First-principles data

We ran r²SCAN on chalcopyrite BeSiP2 (temperature: 600 K) and found that its frequency at 50% cumulative lattice thermal conductivity is 85 1/cm and its frequency at 90% cumulative lattice thermal conductivity is 207 1/cm.
When AgMn2InSe4 (space group I-42m) (at 300 K) is calculated with r²SCAN+rVV10, the frequency at 50% cumulative lattice thermal conductivity is 25 1/cm and the frequency at 90% cumulative lattice thermal conductivity is 93 1/cm.
When Sm3WO6(BO3) (space group P63) (at 600 K) is calculated with r²SCAN, the frequency at 50% cumulative lattice thermal conductivity is 48 1/cm and the frequency at 90% cumulative lattice thermal conductivity is 163 1/cm.
When tetragonal Zr-Fe-Pd-Bi compound Zr2FePdBi2 (space group I-42d) (temperature: 600 K) is calculated with r²SCAN, the frequency at 50% cumulative lattice thermal conductivity is 47 1/cm and the frequency at 90% cumulative lattice thermal conductivity is 99 1/cm.
We ran r²SCAN+U+rVV10 on triclinic Mn5O9F (space group P1) (temperature: 600 K) and found that its frequency at 50% cumulative lattice thermal conductivity is 96 1/cm and its frequency at 90% cumulative lattice thermal conductivity is 243 1/cm.
When orthorhombic strontium indium arsenide Sr3In2As4 (space group Pnnm) (temperature: 600 K) is calculated with r²SCAN+rVV10, the frequency at 50% cumulative lattice thermal conductivity is 39 1/cm and the frequency at 90% cumulative lattice thermal conductivity is 110 1/cm.
When hexagonal barium chromium niobium oxide Ba2CrNbO6 (space group P6_3/mmc) (temperature: 300 K) is calculated with r²SCAN+U, the frequency at 50% cumulative lattice thermal conductivity is 60 1/cm and the frequency at 90% cumulative lattice thermal conductivity is 217 1/cm.
When stranskiite (CuZn2As2O8) (temperature: 300 K) is calculated with r²SCAN, the frequency at 50% cumulative lattice thermal conductivity is 58 1/cm and the frequency at 90% cumulative lattice thermal conductivity is 158 1/cm.
When tetragonal Sc-Co-Al compound ScCoAl5 (space group P4/mmm) (temperature: 300 K) is calculated with r²SCAN, the frequency at 50% cumulative lattice thermal conductivity is 113 1/cm and the frequency at 90% cumulative lattice thermal conductivity is 248 1/cm.
We ran r²SCAN on monoclinic palladium niobium oxide PdNb2O6 (space group C2/c) (temperature: 300 K) and found that its frequency at 50% cumulative lattice thermal conductivity is 63 1/cm and its frequency at 90% cumulative lattice thermal conductivity is 187 1/cm.
When triclinic terbium osmium iodide Tb6OsI10 (space group P-1) (temperature: 600 K) is calculated with r²SCAN+rVV10, the frequency at 50% cumulative lattice thermal conductivity is 19 1/cm and the frequency at 90% cumulative lattice thermal conductivity is 55 1/cm.
We ran r²SCAN+rVV10 on tetragonal silver indium tin telluride AgInSnTe4 (space group I-4) (temperature: 600 K) and found that its frequency at 50% cumulative lattice thermal conductivity is 24 1/cm and its frequency at 90% cumulative lattice thermal conductivity is 44 1/cm.
We ran r²SCAN on orthorhombic strontium magnesium oxide SrMg2O3 (space group Immm) (temperature: 300 K) and found that its frequency at 50% cumulative lattice thermal conductivity is 104 1/cm and its frequency at 90% cumulative lattice thermal conductivity is 403 1/cm.
We ran r²SCAN on hexagonal molybdenum oxide MoO3 (space group P6_3) (temperature: 600 K) and found that its frequency at 50% cumulative lattice thermal conductivity is 77 1/cm and its frequency at 90% cumulative lattice thermal conductivity is 241 1/cm.
We ran r²SCAN on rhombohedral Y6TeO12 (space group R-3) (temperature: 600 K) and found that its frequency at 50% cumulative lattice thermal conductivity is 70 1/cm and its frequency at 90% cumulative lattice thermal conductivity is 176 1/cm.
When orthorhombic cesium neodymium cadmium telluride CsNdCdTe3 (space group Cmcm) (temperature: 300 K) is calculated with r²SCAN+rVV10, the frequency at 50% cumulative lattice thermal conductivity is 30 1/cm and the frequency at 90% cumulative lattice thermal conductivity is 80 1/cm.
We ran r²SCAN+rVV10 on trigonal ordered W0.5Mo0.5Se1.5S0.5 (space group P3m1) (temperature: 300 K) and found that its frequency at 50% cumulative lattice thermal conductivity is 76 1/cm and its frequency at 90% cumulative lattice thermal conductivity is 126 1/cm.
When rhombohedral lanthanum nickel cobalt oxide La2NiCoO6 (space group R-3) (temperature: 300 K) is calculated with r²SCAN+U, the frequency at 50% cumulative lattice thermal conductivity is 80 1/cm and the frequency at 90% cumulative lattice thermal conductivity is 369 1/cm.
When wolframite-type NiMoO4 (space group P2/c) (at 600 K) is calculated with r²SCAN+U, the frequency at 50% cumulative lattice thermal conductivity is 89 1/cm and the frequency at 90% cumulative lattice thermal conductivity is 263 1/cm.
When triclinic Al2ZnTeSe3 (space group P1) (temperature: 600 K) is calculated with r²SCAN+rVV10, the frequency at 50% cumulative lattice thermal conductivity is 40 1/cm and the frequency at 90% cumulative lattice thermal conductivity is 76 1/cm.
We ran r²SCAN on monoclinic strontium copper oxide Sr4Cu2O7 (space group P2_1/c) (temperature: 300 K) and found that its frequency at 50% cumulative lattice thermal conductivity is 62 1/cm and its frequency at 90% cumulative lattice thermal conductivity is 146 1/cm.
We ran r²SCAN+rVV10 on orthorhombic gallium rhodium selenide GaRhSe3 (space group Pnma) (temperature: 600 K) and found that its frequency at 50% cumulative lattice thermal conductivity is 45 1/cm and its frequency at 90% cumulative lattice thermal conductivity is 94 1/cm.
When tetragonal ordered CdSn0.5Si0.5As2 (space group I-4) (temperature: 600 K) is calculated with r²SCAN+rVV10, the frequency at 50% cumulative lattice thermal conductivity is 27 1/cm and the frequency at 90% cumulative lattice thermal conductivity is 79 1/cm.
We ran r²SCAN on orthorhombic barium indium tantalum oxide Ba4InTaO8 (space group Cmmm) (temperature: 300 K) and found that its frequency at 50% cumulative lattice thermal conductivity is 51 1/cm and its frequency at 90% cumulative lattice thermal conductivity is 255 1/cm.